{"compound": "Sn2SrBa3O8", "space_group": "Amm2", "method": "DD-PBE0", "calculated Eg (direct) [eV]": 5.039}
{"compound": "Ga4AlSb5", "space_group": "Cm", "system": "-0.8% biaxial strain in the (11-20) plane", "method": "DFT-PBEsol", "E_strain [meV atom⁻¹]": 1.379, "average in-plane stress (σxx + σyy)/2 (tensile > 0) [GPa]": -0.899}